DFT results

ωB97X-D3(BJ) predicts that the reactant complex of the gas-phase abstraction PtCl2(CO)2 + GeH3 → PtCl(CO)2 + GeH3Cl (doublet) has a distance between the Pt and Cl atoms whose bond is broken in the reaction of 2.30 Å, a platinum-chlorine bond order from Mayer analysis for the bond that the reaction breaks of 0.77, a r_Ge–Cl (bond formed during the reaction) of 3.13 Å and a Mayer bond order of the Ge–Cl bond formed in the reaction of 0.11.